DFT results

## Hg3STe2 [C2, no. 5], C2 order with 48% unlike pairs
DFT-r2SCAN results
conduction-band effective mass: 0.60 m_e

## PbCdSe2 [I-42d, no. 122]
DFT-PBEsol results
conduction-band effective mass: 0.47 m_e